Simulation summary

Formula; System; Functional; Remark; Quadrupole coupling C_Q of ⁶⁷Zn [MHz]
amorphous InGaZnO4; "Zn atom (bonded to 4 O; 3.92 Å from the defect) at an O vacancy holding one H (charge +1; as H on metal; the missing O was bonded to 1 In, 1 Ga and 2 Zn; nearest metals Ga at 2.0 Å, Zn at 2.2 Å, Zn at 2.4 Å, In at 3.0 Å and Ga at 3.1 Å)"; LAK on r2SCAN geometries; "such values missed their lab check; a learned potential made the glass"; 28.4